Calculated properties

## TiMoSi4 (C2/m), (001) surface, 7.1 Å film
HSE results
calculated band gap: 0.00 eV

## Cl10Li2PbSn3 (P1)
GGA-PBEsol results
mass density: 3.573 g cm⁻³
average nearest-neighbor distance: 2.566 Å
lattice parameter a: 6.549 Å
b: 7.838 Å
c-axis lattice parameter: 9.687 Å
mean Sn–neighbor distance (6 nearest neighbors): 2.829 Å

## Co2Ge2Ni (P-6m2), Pd atom occupying a Ni lattice site (Pd_{Ni}), 1 in 6
r²SCAN+rVV10 results
remark: not the ground state
electronic DOS in a window of about ±0.4 eV centered on the Fermi energy: 0.679 states/eV per atom
spin polarisation near the Fermi level: -45.04 %
total spin moment ms of the cell: 15.59 μB
maximum atom-resolved spin moment: 1.426 μB

## scandium aluminate perovskite (Pnma), (100)-oriented surface, 5.2 Å film
mBEEF results
valence band maximum below the vacuum level: 6.32 eV

## Cd5SSe4 (I-4m2)
Stillinger-Weber (force field) results
C44: 37.64 GPa
isotropic Poisson ratio (VRH): 0.250
longitudinal sound velocity vl (polycrystalline): 4.212 km/s
transverse elastic wave velocity in the polycrystal: 2.432 km/s
θD from elastic constants: 267.7 K

## MgZn5SSe5 (Cm), neutral Zn vacancy (site 1 of 5), 36-atom cell
WC results
remark: doubtful: the moment doesn't fit the electron count, so bands are partly filled on this k-mesh
total spin moment ms of the cell: 0.913 μB
maximum atom-resolved spin moment: 0.177 μB

## BrTe2ThTl (P21/m)
r²SCAN+SOC results
remark: doubtful: it includes the strain energy of another functional's geometry
E_f: -1.28 eV per atom

## In7Y (Fm-3m), neutral vacant In site (Va_{In}) (next to 10 In and 2 Y), 32-atom cell, Y-rich
r²SCAN+D3(BJ) results
remark: doubtful: it includes the strain energy of another functional's geometry
formation energy: 0.42 eV

## La3N3Ni2P2 (I4/mmm)
GGA-PBEsol results
min. optical phonon freq. at Γ (imag. as negative): 89.79 cm⁻¹

## Ca3CePd4 (P4/mmm)
r²SCAN results
calculated band gap: 0.00 eV

## InIrRhZr (I-4m2), neutral vacant Ir site (Va_{Ir}), 32-atom cell
r²SCAN results
average displacement of first-nearest-neighbor atoms away from the defect site: -0.020 Å
largest displacement of a host atom: 0.080 Å

## Ca2CuGe3Pt4 (P-4m2), neutral vacant Ge site (Va_{Ge}) (5-fold site), 30-atom cell, from the pure elements
r²SCAN-L results
remark: doubtful: it includes the strain energy of another functional's geometry
formation energy: 1.29 eV

## Hf2V3W4 (Immm)
r²SCAN results
mass density: 14.20 g cm⁻³
average nearest-neighbor distance: 2.643 Å
lattice parameter a: 3.167 Å
b: 9.508 Å
c-axis lattice parameter: 9.671 Å
mean Hf–neighbor distance (14 nearest neighbors): 2.997 Å

## Ca2W2N5 (C2/m), (001) surface, 17.1 Å film
GGA-PBEsol results
electron work function: 3.04 eV

## IrBiS (P213)
MS2 results
remark: doubtful: it includes the strain energy of another functional's geometry
E_f: -0.22 eV per atom

## Ge3Lu3Ru2 (Cmcm), (110)-oriented surface, 7.8 Å film
GGA-PBEsol results
electron work function: 3.65 eV